| Compound | Space group | System | Theory | Remark | Result |
|---|---|---|---|---|---|
| MnAu2 | I4/mmm | - | PBEsol+DMFT | - | largest lasting moment of a d shell in the paramagnet 3.828 μB; largest instantaneous moment of a d shell 3.925 μB |
| K2NiF4-type La2NiO4 | - | - | HSE06 | - | formation energy -2.91 eV/atom |
| Hf4N4Nb | I4/m, #87 | - | PET-OMAD-S (machine-learned potential) | - | bulk modulus 234 GPa |
| La2O6ScY | P21/c, #14 | - | HSE06 | - | theoretical smallest direct gap 6.204 eV |
| Al5FeNi4 | P4/mmm, #123 | - | MACE-MPA-0 (machine-learned potential) | - | volume 11.9 Å³/atom |
| strontium tetrasulfide | C2/c, #15 | - | PBEsol | - | volume 21.5 Å³/atom |
| GeIn2O5Sn | P3m1, #156 | - | HSE06 | - | theoretical band gap 0.87 eV |
| Sc2Au2Cd3 | R-3m | -3.6% biaxial strain in the (0001) plane | r2SCAN | - | volume 19.8 Å³/atom |
| Pd3Rh | Pmmn, #59 | - | HSE06 | - | density of states within about 0.2 eV of the Fermi level 0.492 states/eV per atom; spin polarisation near the Fermi level -69.47 %; largest spin moment on one atom 1.678 μB |
| CuNaPS4 | I-4, #82 | - | mBEEF | - | magnetic moment 0.14 μB/atom |
| Ag2GeTe3 | Cmc21 | -4.5% biaxial strain in the (100) plane, other dimensions held | HSE06 | - | theoretical smallest direct gap 0.933 eV; energy relative to the unstrained cell 41.06 meV/atom; mean in-plane stress, positive in tension -4.669 GPa |
| Al2As3Na2 | P21/c, #14 | ε_biax = -2.4% in the (010) plane | PET-MAD-S 1.6 (machine-learned potential) | - | energy relative to the unstrained cell 6.683 meV/atom; mean in-plane stress, positive in tension -2.032 GPa |
| RuSn3Sr | I4mm, #107 | with the lattice vectors of SrNiSn3 | r2SCAN | - | density of states within about 0.2 eV of the Fermi level 0.650 states/eV per atom |
| Au3BaNi2 | P6/mmm, #191 | - | optB86b-vdW | - | density of states within about 0.2 eV of the Fermi level 0.617 states/eV per atom |
| BaCaPb4 | Pnma, #62 | ε_biax = +4.5% in the (010) plane | r2SCAN | - | longest distance from Ca to its first shell of neighbours 3.979 Å; strain normal to the (010) plane -3.444 % |
| lithium tetraselenophosphate | Pmn21, #31 | -2.4% biaxial strain parallel to (010), zero out-of-plane strain | HSE06 | - | theoretical smallest direct gap 2.962 eV; mean in-plane stress, positive in tension -1.634 GPa |
| CuO6TaV | P-1, #2 | P-1 atomic arrangement with 67% mixed pairs | PET-OMat-S (machine-learned potential) | not the ground state | shear modulus (Hill average) 49.47 GPa; Young's modulus (Hill average) 126.1 GPa; highest zone-centre vibration of the computed cell 852.9 cm⁻¹; energy relative to the P1 order -5.604 meV/atom; Poisson's ratio (Hill average) 0.274; longitudinal speed of sound in a polycrystal 5.157 km/s |
| Mn2CoAl3 | P4/mmm | -3% biaxial strain in the (001) plane | r²SCAN-L | - | density of states within about 0.2 eV of the Fermi level 0.404 states/eV per atom; spin polarisation near the Fermi level -18.29 %; largest spin moment on one atom 2.459 μB |
| Ga2OY6 | Fm-3m, #225 | - | PBEsol | - | formation energy -0.92 eV/atom |
| Mg4SSe3 | Pmn21 | - | HSE06 | - | theoretical band gap 3.85 eV |
| Ba2MnO6U | Fm-3m, #225 | - | r2SCAN | - | theoretical band gap 0.36 eV |
| AsB2P | Cm, #8 | - | PBEsol | - | theoretical smallest direct gap 1.277 eV |
| Bi2SnZn | Pmmn, #59 | uniaxial strain ∥ [001]: +2% | MGGAC | - | density of states within about 0.2 eV of the Fermi level 0.450 states/eV per atom |
| AgCu6Ni | Pmm2, #25 | ε_biax = -1% in the (010) plane | HSE06 | - | volume 12.4 Å³/atom |